Simulation summary

| Formula | System | Functional | Remark | E(+2/0) − EV in terms of the 4H-SiC valence band edge [eV] | +2/0 defect level measured down from the conduction-band bottom of 4H-SiC [eV] | Trap energy ET − EV for the +2/0 transition, with respect to the a-SiO2 valence band [eV] | (+2/0) charge transition level below the CBM of amorphous SiO2 [eV] | E(+1/0) − EV in terms of the 4H-SiC valence band edge [eV] | +1/0 defect level measured down from the conduction-band bottom of 4H-SiC [eV] |
|---|---|---|---|---|---|---|---|---|---|
| an O vacancy near the interface of SiO2 on 4H-SiC(1-100) | 2.0 Å into the amorphous SiO2 from interface 1, at a site bonded to 2 Si | hybrid DFT (HSE06) | one site in one model; one charge is only metastable; a nearby site is lower; a lower state of another sort isn't counted; this method missed its lab check | -0.38 | 3.51 | 1.82 | 5.65 | -0.67 | 3.81 |